Calculations on CoNiGeSi (Pmc2_1) (applied [001]–[100] shear of +1.8%) with LDA yield a density of states within about 0.2 eV of the Fermi level of 0.350 states/eV per atom, an energy relative to the unstrained cell of 1.854 meV/atom and a shear stress of 2.755 GPa.
Calculations on the tantalum vanadium nitride TaVN2 (P3m1) with PBEsol yield a density of states within about 0.2 eV of the Fermi level of 0.414 states/eV per atom and a mean Fermi velocity of 2.634 10⁵ m/s.
With r²SCAN, we obtain for PdO2 (P42/mnm) a density of states within about 0.2 eV of the Fermi level of 0.598 states/eV per atom.
With WC, we obtain for the potassium lead arsenide KPbAs (P6_3/mmc) a density of states within about 0.2 eV of the Fermi level of 0.559 states/eV per atom.
Calculations on ordered InP0.5Sb0.5 (R3m) with PBE+D3(BJ) (remark: doubtful) yield a density of states within about 0.2 eV of the Fermi level of 0.043 states/eV per atom.
With PBE, we obtain for IrCo2Ga3 (P4/mmm) a density of states within about 0.2 eV of the Fermi level of 0.389 states/eV per atom, a spin polarisation near the Fermi level of 30.39 % and a largest spin moment on one atom of 0.347 μB.
Calculations on Ga2NP (P-6m2) with PBE+D3(BJ) yield a density of states within about 0.2 eV of the Fermi level of 0.056 states/eV per atom.
With PBEsol, we obtain for rock-salt LaS a density of states within about 0.2 eV of the Fermi level of 0.541 states/eV per atom and a mean Fermi velocity of 7.319 10⁵ m/s.
Calculations on the Ni-In compound Ni2In3 (P-3m1) ((11-20) biaxial strain, ε = +1%) with WC yield a density of states within about 0.2 eV of the Fermi level of 0.329 states/eV per atom.
Calculations on the Ag-Cu-Bi compound Ag3Cu3Bi2 (Pmm2) ((001) biaxial strain, ε = +3%) with vdW-DF-cx yield a density of states within about 0.2 eV of the Fermi level of 0.345 states/eV per atom, an energy relative to the unstrained cell of 8.849 meV/atom and a mean in-plane stress, positive in tension of 2.987 GPa.
With r²SCAN, we obtain for HfZr2N3 (Immm) a density of states within about 0.2 eV of the Fermi level of 0.314 states/eV per atom.
Calculations on the Co-Pt-Cu compound Co5Pt2Cu (P3m1) ((0001) biaxial strain, ε = +1.5%) with r²SCAN yield a density of states within about 0.2 eV of the Fermi level of 0.847 states/eV per atom, a spin polarisation near the Fermi level of -65.94 % and a largest spin moment on one atom of 2.083 μB.